First-principles data

Calculations on an N atom (in CH3N; bonded to C, and to 3 Cu of the surface) of the adsorbed product of the step NMe2* → NMe* + CH3* (earlier: NMe2 is adsorbed alone) on pristine Cu(111) (coverage 1.14 per nm²) with r2SCAN ΔSCF on r2SCAN+rVV10 geometries (remark: its lab check passed, but had no case like this; the product may have lower forms) yield a N 1s binding energy (referenced to the Fermi level, calibrated to one measured line) of 396.44 eV. With PBEsol ΔSCF on r2SCAN+rVV10 geometries, we obtain for an N atom (in C6H18HfN3; bonded to 2 C and Hf; one of 2 alike) of the adsorbed product of the step O-H* + Hf(NMe2)4 → O-Hf(NMe2)3* + HNMe2 on hydroxylated monoclinic ZrO2(001), with 7.5 bridging OH per nm² (coverage 0.93 per nm²) (remark: its lab check passed, but had no case like this; the product may have lower forms) a binding energy Eb of the nitrogen 1s level with respect to the vacuum level of the surface without adsorbates (calibrated to one measured line) of 402.45 eV. With r2SCAN ΔSCF on r2SCAN+rVV10 geometries, we obtain for a surface N atom (bonded to 2 Si, and to W of the adsorbate; 0.2 Å below the adsorbate-free surface's top heavy atom; one of 3 alike) beside intact adsorbed W(NtBu)2(NMe2)2 on bare β-Si3N4 (0001) surface (coverage 0.67 per nm²) (remark: its lab check passed, but had no case like this; the surface is metastable, as it has a lower form; partly dissociated, with a bond stretched by over 18%) a binding energy Eb of the nitrogen 1s level with respect to the vacuum level of the surface without adsorbates (calibrated to one measured line) of 401.84 eV, a ΔBE(N 1s) vs. the substrate peak of -0.80 eV, an initial-state contribution to the N 1s core-level shift relative to the substrate peak of -0.34 eV and a N 1s XPS shift due to final-state effects, measured from the substrate's own peak of -0.46 eV. With HSE06 ΔSCF on r2SCAN+rVV10 geometries, we obtain for an N atom (in C6H14N; bonded to 2 C, and to Ge of the surface) of the adsorbed product of the step SiH3(NiPr2) → SiH3* + NiPr2* on bare Ge(100) in the p(2×2) buckled-dimer reconstruction (coverage 0.78 per nm²) (remark: its lab check passed, but had no case like this; the product may have lower forms) a binding energy Eb of the nitrogen 1s level with respect to the vacuum level of the surface without adsorbates (calibrated to one measured line) of 402.30 eV. Calculations on an N atom (in C6H19N3OTa; bonded to 2 C and Ta, and to Ga of the surface) of the adsorbed product of the step O-Ta(NMe2)4* + H2O → O-Ta(NMe2)3(OH)* + HNMe2 (earlier: Ta(NMe2)5 binds at O-H and loses NMe2 as HNMe2) on InGaZnO4 (amorphous, 6.9 surface OH per nm²) (coverage 0.86 per nm²) with HSE06 ΔSCF on r2SCAN+rVV10 geometries (remark: its lab check passed, but had no case like this; one small patch, and a learned potential made the glass; the surface is metastable, as it has a lower form; the product may have lower forms) yield a binding energy Eb of the nitrogen 1s level with respect to the vacuum level of the surface without adsorbates (calibrated to one measured line) of 403.32 eV. Calculations on an N atom (bonded to 2 C and Hf; one of 2 alike) of intact adsorbed Hf(NMe2)4 on pristine Pd(111) (coverage 0.95 per nm²) with r2SCAN ΔSCF on r2SCAN+rVV10 geometries (remark: its lab check passed, but had no case like this) yield a N 1s binding energy (referenced to the Fermi level, calibrated to one measured line) of 397.50 eV. With PBEsol ΔSCF on HSE06 geometries, we obtain for an added N atom (bonded to 1 Ga at 1.90 Å, 1 Zn at 1.92 Å and 2 In at 2.07 to 2.36 Å; 1.6 Å into the amorphous InGaZnO4 from the interface) at an O vacancy with 2 N in place of 2 O beside it (charge 0; 2.6 Å into the amorphous InGaZnO4 from the interface) in a stack of a-SiO2/a-InGaZnO4 stack (model 2) (remark: atoms' shifts narrowly missed their lab check; one small model of the interface; includes a wider rearrangement of the stack; atoms move off their sites) a XPS binding energy of N 1s from the valence-band edge of amorphous InGaZnO4, with single-line calibration to experiment of 395.22 eV. Calculations on an N atom (in C9H24N3O3Zr; bonded to 2 C and Zr; one of 3 alike) of the adsorbed product of the step O-Zr(NEtMe)3* + O3 → O-Zr(NEtMe)2(NMeCHMe-OOOH)* (earlier: Zr(NEtMe)4 binds at O-H and loses NEtMe as HNEtMe) on α-cristobalite SiO2(101) with 4.9 single silanols per nm² (coverage 0.61 per nm²) with PBEsol ΔSCF on r2SCAN+rVV10 geometries (remark: its lab check passed, but had no case like this; the product may have lower forms) yield a binding energy Eb of the nitrogen 1s level with respect to the vacuum level of the surface without adsorbates (calibrated to one measured line) of 403.00 eV. With r2SCAN ΔSCF on r2SCAN+rVV10 geometries, we obtain for an N atom (in NH2; bonded to 2 H, and to 2 Co of the surface) of the adsorbed product of the step NH3 → NH2* + H* (NH3 dissociates at a bond to H) on pristine Co(0001) (coverage 1.19 per nm²) (remark: the product may have lower forms) a N 1s binding energy (referenced to the Fermi level, calibrated to one measured line) of 397.60 eV. Calculations on an N atom (bonded to 2 H and C, and to Si of the surface) of intact adsorbed aniline on bare Si0.5Ge0.5(100) in the p(2×2) buckled-dimer reconstruction (coverage 0.82 per nm²) with PBEsol ΔSCF on r2SCAN+rVV10 geometries (remark: one random arrangement of the alloy) yield a binding energy Eb of the nitrogen 1s level with respect to the vacuum level of the surface without adsorbates (calibrated to one measured line) of 406.21 eV. With RPBE ΔSCF on r2SCAN+rVV10 geometries, we obtain for a surface N atom (bonded to H and 3 Ti, and to Al of the adsorbate; donating an H bond to N; 0.2 Å above the adsorbate-free surface's top heavy atom) beside intact adsorbed AlMe2(OiPr) on TiN(111) with a complete NH monolayer at the would-be N positions (coverage 1.08 per nm²) (remark: its lab check passed, but had no case like this; an idealized termination) a N 1s binding energy (referenced to the Fermi level, calibrated to one measured line) of 396.96 eV and a ΔBE(N 1s) vs. the substrate peak of -0.25 eV. With r2SCAN ΔSCF on r2SCAN+rVV10 geometries, we obtain for an N atom (bonded to 2 C and Al; accepting an H bond from O) of intact adsorbed Al(NMe2)3 on amorphous HfO2 with 6.7 OH per nm² (coverage 0.84 per nm²) (remark: its lab check passed, but had no case like this; one small patch, and a learned potential made the glass; at best metastable, as a reacted form is lower) a binding energy Eb of the nitrogen 1s level with respect to the vacuum level of the surface without adsorbates (calibrated to one measured line) of 402.85 eV. With PBEsol ΔSCF on r2SCAN+rVV10 geometries, we obtain for an N atom (in a molecule with no bond to the surface; bonded to 2 C and Si; accepting an H bond from O; one of 2 alike) of intact adsorbed SiMe2(NMe2)2 on hydroxylated α-Al2O3(0001), with 15.3 bridging OH per nm² (coverage 0.73 per nm²) (remark: its lab check passed, but had no case like this) a binding energy Eb of the nitrogen 1s level with respect to the vacuum level of the surface without adsorbates (calibrated to one measured line) of 403.34 eV. With r2SCAN ΔSCF on r2SCAN+rVV10 geometries, we obtain for a surface N atom (bonded to 3 Al, and to Ta of the adsorbate; 0.1 Å above the adsorbate-free surface's top heavy atom) beside reacted TaCl5 (split into Cl4Ta (on Al and N) and Cl (on Al)) on pristine AlN (10-10) facet (coverage 1.08 per nm²) (remark: its lab check passed, but had no case like this; other products may be lower) a binding energy Eb of the nitrogen 1s level with respect to the vacuum level of the surface without adsorbates (calibrated to one measured line) of 401.59 eV, a ΔBE(N 1s) vs. the substrate peak of 0.49 eV, an initial-state contribution to the N 1s core-level shift relative to the substrate peak of 0.78 eV and a N 1s XPS shift due to final-state effects, measured from the substrate's own peak of -0.29 eV. With PBEsol ΔSCF on r2SCAN+rVV10 geometries, we obtain for an N atom (in C6H18HfN3; bonded to 2 C and Hf, and to Pt of the surface) of the adsorbed product of the step Hf(NMe2)4 → Hf(NMe2)3* + NMe2* on pristine Pt(111) (coverage 0.94 per nm²) (remark: its lab check passed, but had no case like this; the program warned about the relaxation's electronic state; the product may have lower forms) a N 1s binding energy (referenced to the Fermi level, calibrated to one measured line) of 398.50 eV. With r2SCAN ΔSCF on r2SCAN+rVV10 geometries, we obtain for a surface N atom (bonded to 2 H and Si, and to Zr of the adsorbate; 0.1 Å below the adsorbate-free surface's top heavy atom) beside intact adsorbed Zr(NMe2)4 on Si(100)-(2×1) with every dimer capped by one NH2 and one H, the NH2 groups aligned on one side of the row (coverage 0.85 per nm²) (remark: its lab check passed, but had no case like this) a binding energy Eb of the nitrogen 1s level with respect to the vacuum level of the surface without adsorbates (calibrated to one measured line) of 402.75 eV. Calculations on an N atom (bonded to 2 H and N, and to Ti of the surface; one of 2 alike) of intact adsorbed N2H4 on OH-terminated anatase TiO2(001) (4.7 terminal OH nm⁻²) (coverage 0.78 per nm²) with PBEsol ΔSCF on r2SCAN+rVV10 geometries (remark: the real surface's full reconstruction is left out) yield a binding energy Eb of the nitrogen 1s level with respect to the vacuum level of the surface without adsorbates (calibrated to one measured line) of 406.57 eV. Calculations on an added N atom (bonded to 3 Si at 1.77 to 2.02 Å; 0.3 Å into the amorphous SiO2 from the interface at the Si face (0001) of 4H-SiC) at a C dangling bond (backed by three Si, a C adatom over a second-layer C) with N in place of the C (charge 0; 0.3 Å into the amorphous SiO2 from the interface at the Si face (0001) of 4H-SiC) in a stack of SiO2 on the polar faces of 4H-SiC with PBEsol ΔSCF on HSE06 geometries (remark: atoms' shifts narrowly missed their lab check; one small model of the interface; atoms move off their sites) yield a N 1s XPS peak position in binding energy (4H-SiC VBM at zero, calibrated to one measured peak) of 395.16 eV. With PBEsol ΔSCF on r2SCAN+rVV10 geometries, we obtain for an N atom (in C4H13N2OTi; bonded to 2 C and Ti) of the adsorbed product of the step O-Ti(NMe2)3* + H2O → O-Ti(NMe2)2(OH)* + HNMe2 (earlier: Ti(NMe2)4 binds at O-H and loses NMe2 as HNMe2) on Ta2O5 (amorphous, 4.7 surface OH per nm²) (coverage 0.79 per nm²) (remark: its lab check passed, but had no case like this; one small patch, and a learned potential made the glass; the surface is metastable, as it has a lower form; the product may have lower forms) a binding energy Eb of the nitrogen 1s level with respect to the vacuum level of the surface without adsorbates (calibrated to one measured line) of 403.03 eV. Calculations on an N atom (bonded to 6 Ti at 2.06 to 2.16 Å; 3.0 Å from the defect's centre; 1.1 Å into the electrode from the electrode's outer plane that the polarization points towards) at Cl on O's site (1.5 Å into the orthorhombic Hf0.5Zr0.5O2 from the electrode's outer plane that the polarization points towards) in a stack of orthorhombic Hf0.5Zr0.5O2 between TiN(111) electrodes with 5.6 more O per nm² with r2SCAN ΔSCF (remark: atoms' shifts narrowly missed their lab check; one small model of the interface; the oxide has a head-to-head domain wall) yield a N 1s BE (vs. EF, calibrated to one measured line) of 397.56 eV and a ΔEB(N 1s) relative to the electrode-interior average without the defect of 0.59 eV. With r2SCAN ΔSCF on r2SCAN+rVV10 geometries, we obtain for an N atom (bonded to 2 C and Zr, and to Ta of the surface; N-C 1.47 to 1.48 Å, N-Zr 2.33 Å, N-surface Ta 2.33 Å; one of 2 alike) of intact adsorbed Zr(NEtMe)4 on distorted cubic TaN(100) without adsorbates (coverage 0.65 per nm²) (remark: its lab check passed, but had no case like this; the thin slab distorts; the surface is metastable, as it has a lower form; the slab is probably too thin, so it may be 0.4 eV off; the hole is probably overscreened in this small cell) a N 1s binding energy (referenced to the Fermi level, calibrated to one measured line) of 399.07 eV, a ΔBE(N 1s) vs. the substrate peak of 0.65 eV and a N 1s XPS shift due to final-state effects, measured from the substrate's own peak of 1.11 eV. Calculations on an added N atom (bonded to 1 Ti at 1.84 Å and 3 Hf at 2.18 to 2.63 Å; 2.1 Å into the monoclinic HfO2(010) from the electrode's outer plane) at N on O's site (2.1 Å into the monoclinic HfO2(010) from the electrode's outer plane) in a stack of MIM structure with a monoclinic HfO2(010) dielectric, TiN(001) electrodes and 3.7 × 10¹⁴ cm⁻² of excess O with LAK ΔSCF on r2SCAN geometries (remark: atoms' shifts narrowly missed their lab check; one small model of the interface) yield a N 1s BE (vs. EF, calibrated to one measured line) of 395.77 eV and a ΔEB(N 1s) relative to the electrode-interior average without the defect of -1.33 eV. Calculations on an N atom (bonded to 6 Ta at 2.19 to 2.32 Å; 3.2 Å from the defect's centre; 2.2 Å into the electrode from the electrode's outer plane) at an N vacancy (4.4 Å into the electrode from the electrode's outer plane) in a stack of TaN(001)/a-SiO2/TaN(001) (+4.0 O/nm²) with PBEsol ΔSCF on r2SCAN geometries (remark: atoms' shifts narrowly missed their lab check; one small model of the interface) yield a N 1s BE (vs. EF, calibrated to one measured line) of 398.23 eV, a ΔEB(N 1s) relative to the electrode-interior average without the defect of -0.09 eV, a nitrogen 1s chemical shift excluding final-state screening, referred to the average photoemission line inside the electrode when the defect is not present of -0.14 eV and a screening term of ΔBE(N 1s) vs. avg. BE inside the electrode without the defect of 0.05 eV. Calculations on an N atom (bonded to 2 H and N) of intact adsorbed N2H4 on bare In0.5Ga0.5As(110) (coverage 0.69 per nm²) with HSE06 ΔSCF on r2SCAN+rVV10 geometries (remark: its lab check passed, but had no case like this; the alloy is an ordered stand-in) yield a binding energy Eb of the nitrogen 1s level with respect to the vacuum level of the surface without adsorbates (calibrated to one measured line) of 404.75 eV. Calculations on an N atom (bonded to 2 C and Si, and to In of the surface) of intact adsorbed SiMe3(NMe2) on pristine InP (110) facet (coverage 0.68 per nm²) with r2SCAN ΔSCF on r2SCAN+rVV10 geometries (remark: its lab check passed, but had no case like this) yield a binding energy Eb of the nitrogen 1s level with respect to the vacuum level of the surface without adsorbates (calibrated to one measured line) of 404.17 eV. Calculations on an N atom (bonded to 3 H, and to Ga of the surface; donating an H bond to N) of intact adsorbed NH3 on bare GaN(10-10) (coverage 1.01 per nm²) with PBEsol ΔSCF on r2SCAN+rVV10 geometries (remark: its lab check passed, but had no case like this) yield a binding energy Eb of the nitrogen 1s level with respect to the vacuum level of the surface without adsorbates (calibrated to one measured line) of 405.64 eV and a ΔBE(N 1s) vs. the substrate peak of 3.56 eV. Calculations on an N atom (bonded to 2 H and C, and to Ru of the surface) of intact adsorbed EtNH2 on pristine RuAl (110) facet (coverage 1.00 per nm²) with PBEsol ΔSCF on r2SCAN+rVV10 geometries (remark: its lab check passed, but had no case like this) yield a N 1s binding energy (referenced to the Fermi level, calibrated to one measured line) of 400.03 eV. With r2SCAN ΔSCF on r2SCAN+rVV10 geometries, we obtain for an N atom (bonded to 2 C and Si, and to Zn of the surface) of intact adsorbed SiMe2(NMe2)2 on wurtzite ZnO(10-10) face after fluorination to 11.9 F atoms per nm² (coverage 0.75 per nm²) (remark: its lab check passed, but had no case like this; the surface is metastable, as it has a lower form; a bond of the surface opens) a binding energy Eb of the nitrogen 1s level with respect to the vacuum level of the surface without adsorbates (calibrated to one measured line) of 405.61 eV.